First-principles data

the reaction CCHCCO* → CCHC* + CO* on Ru(10-11) by rev-vdW-DF2 (remark: this method missed its lab check) -> energy barrier for the surface reaction from the adsorbed initial state 0.39 eV